Computed values

r2SCAN ΔSCF on r2SCAN+rVV10 geometries run on clean Ir(111) surface, surface Ir atom (bonded to 9 Ir, and to F of the adsorbate; level with the adsorbate-free surface's top heavy atom; one of 3 alike) beside reacted SF6 (split into F3S (on Ir) and 3 × F (on Ir)), coverage 0.98 per nm² (remark: its lab check passed, but had no case like this; other products may be lower) finished: Ir 4f7/2 XPS peak position on a Fermi-referenced binding-energy scale calibrated with one measured line = 60.88 eV, Ir 4f7/2 binding energy shift relative to the substrate peak = 0.07 eV, Ir 4f7/2 core-level shift excluding final-state screening, relative to the same line of the substrate = 0.07 eV, core-hole screening contribution to the Ir 4f7/2 BE shift relative to the substrate signal = 0.00 eV